formula	space group	system	functional	remark	result
wurtzite CdSe	P63mc	Rh on Cd's site	r2SCAN+rVV10 with HSE06 band edges	a charge may not be stable	most positive thermodynamically stable charge state 2 e
GaAlSb2	P-4m2	Si on Ga's site, an ordered alloy	DD-RSH-CAM	this method missed its lab check	most positive thermodynamically stable charge state 1 e; lowest thermodynamically stable charge state 0.00 e
As on W's site in free-standing monolayer 2H-WSe2	-	-	dielectric-dependent range-separated hybrid r2SCAN	a charge is only barely stable	maximum stable defect charge q_max 1 e; minimum stable charge state -2 e
Si2CN4	Aea2	vanadium (V, which isn't a vacancy) on Si's site	r2SCAN with HSE06 band edges	this method missed its lab check	most positive thermodynamically stable charge state 1 e
GaAl3P4	P-43m	Ru on Ga's site, an ordered alloy	r2SCAN with HSE06 band edges	-	most positive thermodynamically stable charge state 1 e
cubic ZnS	-	Agᵢ	DD-RSH-CAM	a lower state may be missing; a further charge may be stable; this method missed its lab check	most positive thermodynamically stable charge state 1 e; lowest thermodynamically stable charge state -1 e
Ga3AlP4	P-43m	C on P's site, an ordered alloy	r2SCAN with HSE06 band edges	this method missed its lab check	most positive thermodynamically stable charge state 0.00 e; lowest thermodynamically stable charge state -1 e
cubic SrTiO3	Pm-3m	Ir on Ti's site	HSE06	-	most positive thermodynamically stable charge state 3 e; lowest thermodynamically stable charge state -1 e
Ga7AlAs8	F-43m	Ba on Ga's site, an ordered alloy, on the 24g site with 4 As neighbours at a mean 2.46 Å	HSE06	not checked against measurements	most positive thermodynamically stable charge state 1 e; lowest thermodynamically stable charge state -1 e
cubic BAs	F-43m	Rh on B's site	r2SCAN with HSE06 band edges	-	most positive thermodynamically stable charge state 2 e; lowest thermodynamically stable charge state -1 e
galena (PbS)	-	Liᵢ	DD-RSH-CAM	a lower state may be missing; this method missed its lab check	most positive thermodynamically stable charge state 1 e; lowest thermodynamically stable charge state 0.00 e
Pb2ZrTiO6	R3m	interstitial Au	r2SCAN with HSE06 band edges	a lower state may be missing; a further charge may be stable	most positive thermodynamically stable charge state 5 e; lowest thermodynamically stable charge state -1 e
As₂Se₃	C2/m	vanadium on the arsenic site, 4i Wyckoff site, 6 Se neighbours, mean distance 2.68 Å	r2SCAN+rVV10 with HSE06 band edges	a further charge may be stable; this method missed its lab check	most positive thermodynamically stable charge state 1 e
ordered Ga₀.₁₂₅Al₀.₈₇₅N	Cm	Ce_Al, ordered alloy, Wyckoff position 4b, coordinated by 4 N at an average distance of 1.89 Å	DD-RSH-CAM	not checked against measurements	most positive thermodynamically stable charge state 1 e; lowest thermodynamically stable charge state 0.00 e
rhombohedral YOF	R-3m	vanadium (V, which isn't a vacancy) on Y's site	DD-RSH-CAM	this method missed its lab check	most positive thermodynamically stable charge state 2 e
alpha-quartz GeO₂	P3₁21	Mn_Ge	DD-RSH-CAM	the carriers may be the host's own; a charge may not be stable; this method missed its lab check	most positive thermodynamically stable charge state 3 e
ordered GeSe₀.₇₅S₀.₂₅	P1̄	In_Ge, at the 2i position of the ordered alloy, a site surrounded by 1 S and 2 Se atoms at 2.53 Å on average	DD-RSH-CAM	this method missed its lab check	most positive thermodynamically stable charge state 1 e; lowest thermodynamically stable charge state -1 e
ordered Mg₀.₁₂₅Zn₀.₈₇₅Se	F4̄3m	Pdᵢ, ordered alloy	r2SCAN with HSE06 band edges	a lower state may be missing; a further charge may be stable; a charge may not be stable	most positive thermodynamically stable charge state 2 e
cristobalite-like GeSe₂	I4̄2d	Te_Se	r2SCAN+rVV10 with HSE06 band edges	-	most positive thermodynamically stable charge state 1 e; lowest thermodynamically stable charge state -2 e
2H-MoSe2	P63/mmc	interstitial K	HSE06	a lower state may be missing; this method missed its lab check	most positive thermodynamically stable charge state 1 e; lowest thermodynamically stable charge state 0.00 e
CdTe	-	Ir_Cd	r2SCAN+rVV10 with HSE06 band edges	a charge may not be stable	most positive thermodynamically stable charge state 2 e
ordered ZnSe₀.₂₅S₀.₇₅	P4̄3m	Hᵢ, ordered alloy	r2SCAN with HSE06 band edges	a lower state may be missing	most positive thermodynamically stable charge state 1 e; lowest thermodynamically stable charge state -1 e
MgAl₂O₄ spinel	Fd3̄m	Sn_Mg	HSE06	a further charge may be stable	most positive thermodynamically stable charge state 2 e; lowest thermodynamically stable charge state 0.00 e
ordered AlSb₀.₇₅As₀.₂₅	P4̄3m	O_As, ordered alloy	r2SCAN+rVV10 with HSE06 band edges	a further charge may be stable; this method missed its lab check	most positive thermodynamically stable charge state 1 e; lowest thermodynamically stable charge state -1 e
ordered In₀.₂₅Al₀.₇₅As	P4̄3m	Nᵢ, ordered alloy	r2SCAN with HSE06 band edges	a lower state may be missing	most positive thermodynamically stable charge state 1 e; lowest thermodynamically stable charge state -3 e
BiSbTe₃	P2/m	C_Te, ordered alloy structure, 1a position with a local environment of 4 Sb and 2 Bi, site–neighbour distances averaging 3.21 Å	HSE06	a further charge may be stable; this method missed its lab check	most positive thermodynamically stable charge state 0.00 e; lowest thermodynamically stable charge state -2 e
stibnite Sb₂S₃	Pnma	Hf_Sb, Wyckoff position 4c, coordinated by 5 S at an average distance of 2.70 Å	DD-RSH-CAM	this method missed its lab check	most positive thermodynamically stable charge state 1 e; lowest thermodynamically stable charge state -1 e
C_S defect in freestanding single-layer 2H-WS₂ at −2% biaxial strain	-	-	HSE06	-	maximum stable defect charge q_max 0.00 e; minimum stable charge state -1 e
ordered Mg₀.₅Zn₀.₅O	Pmc2₁	Ge_Zn, ordered alloy	DD-RSH-CAM	a further charge may be stable	most positive thermodynamically stable charge state 2 e; lowest thermodynamically stable charge state 0.00 e
alpha-Ga2O3	R-3c	Gd on Ga's site	DD-RSH-CAM	a further charge may be stable	most positive thermodynamically stable charge state 1 e
2H-MoTe2	P63/mmc	Ir on Mo's site	DD-RSH-CAM	a charge may not be stable; a further charge may be stable	most positive thermodynamically stable charge state 1 e
B-Nb₂O₅	-	Zn_Nb	HSE06	-	most positive thermodynamically stable charge state 3 e; lowest thermodynamically stable charge state -3 e